First-principles data

When marcasite-type FeSe2 (under biaxial strain of +2% in the (010) plane) is calculated with DFT-PBEsol (remark: without LO-TO splitting), the maximum zone-center phonon frequency (no LO-TO splitting) is 312 1/cm.
When GaPSSe3 (P1) (with the lattice vectors of GaAsSSe3) is calculated with PET-OMat-S+D3(BJ) (machine-learned potential) (remark: without LO-TO splitting), the maximum zone-center phonon frequency (no LO-TO splitting) is 484 1/cm.
We ran DFT-PBEsol on ZnP2 (P63/mmc) (remark: without LO-TO splitting) and found that its maximum zone-center phonon frequency (no LO-TO splitting) is 398 1/cm.
When CdAlBiTe (R3m) is calculated with DFT-PBEsol (remark: without LO-TO splitting), the maximum zone-center phonon frequency (no LO-TO splitting) is 294 1/cm.